Calculated properties

Calculations on substitutional gallium (Ga_In) with additional hydrogen near the a-HfO2/a-In2O3 heterointerface (3.1 Å into the a-In2O3 from interface 1) with r2SCAN meta-GGA (remark: one site in one model; a metastable level in HSE06; the glass itself may hold the carrier; the same calculation in HSE06 missed its lab check) yield an E_t − E_v (+3/+2), a-In2O3 of 1.08 eV and an E_t − E_v (+2/+1), a-In2O3 of 0.10 eV.